ZnScMo3O8 in Cc
functional: r2SCAN+U
elastic constant C46: 2.5 GPa

MgSnSb in Cm
functional: r2SCAN+rVV10
elastic constant C11: 69.0 GPa
elastic constant C12: 36.3 GPa
elastic constant C13: 7.0 GPa
elastic constant C22: 78.8 GPa
elastic constant C23: 15.6 GPa
elastic constant C33: 71.7 GPa

TaPdPt4 in C2/m
functional: r²SCAN
elastic constant C11: 350 GPa
elastic constant C12: 228 GPa
elastic constant C13: 180 GPa
elastic constant C22: 359 GPa
elastic constant C23: 219 GPa
elastic constant C33: 372 GPa

Y2MgF8 in C2/m
functional: r²SCAN
elastic constant C11: 206 GPa
elastic constant C12: 25.5 GPa
elastic constant C13: 83.0 GPa
elastic constant C22: 223 GPa
elastic constant C23: 55.1 GPa
elastic constant C33: 122 GPa